First-principles data

Nb2Ti3Ni3Li4O16 (space group P1, triclinic), gap: HSE06, wavelength: 365, period: 100, width: 30, height: 150
functional: r2SCAN+U with the gap of HSE06, with independent particles
365 nm refractive index (RI) of the film: 2.27
extinction coefficient k of the film at 365 nm: 0.00

tricalcium tungstate (Ca3WO6) (space group P2_1/c, monoclinic), gap: G0W0, wavelength: 365, pitch: 164, height: 292
functional: r2SCAN with the gap of G0W0 from r2SCAN, with independent particles
365 nm refractive index (RI) of the film: 2.09
extinction coefficient k of the film at 365 nm: 0.00

TaRuSr2O6 (space group P2_1/c, monoclinic), gap: own, wavelength: 365, period: 100, width: 30, height: 150
functional: r2SCAN, with independent particles
365 nm refractive index (RI) of the film: 2.62
extinction coefficient k of the film at 365 nm: 0.89

Mg3Ni2O6 (space group C2/m, monoclinic), gap: own, wavelength: 365, period: 100, width: 30, height: 150
functional: r2SCAN, with independent particles
365 nm refractive index (RI) of the film: 2.16
extinction coefficient k of the film at 365 nm: 0.64

Zr4AlN3 (space group P6_3/mmc, hexagonal), gap: HSE06, wavelength: 365, period: 100, width: 30, height: 150
functional: PBEsol, with independent particles
365 nm refractive index (RI) of the film: 1.64
extinction coefficient k of the film at 365 nm: 2.10

CuSmSb2 (space group P4/nmm, tetragonal), gap: HSE06, wavelength: 365, period: 100, width: 30, height: 150
functional: PBEsol, with independent particles
365 nm refractive index (RI) of the film: 2.38
extinction coefficient k of the film at 365 nm: 3.17

Al2MgGeN4 (space group Pmn2_1, orthorhombic), gap: G0W0, wavelength: 365, pitch: 164, height: 292
functional: r2SCAN with the gap of G0W0 from r2SCAN, with independent particles
365 nm refractive index (RI) of the film: 2.09
extinction coefficient k of the film at 365 nm: 0.00

CrNaSe2 (space group R-3m, rhombohedral), gap: G0W0, wavelength: 365, period: 100, width: 30, height: 150
functional: r2SCAN with the gap of VASP's G0W0 from r2SCAN, with independent particles
365 nm refractive index (RI) of the film: 2.86
extinction coefficient k of the film at 365 nm: 1.28

Al2MnSi (space group P4_2/mnm, tetragonal), gap: own, wavelength: 365, period: 100, width: 30, height: 150
functional: r2SCAN, with independent particles
365 nm refractive index (RI) of the film: 3.95
extinction coefficient k of the film at 365 nm: 2.27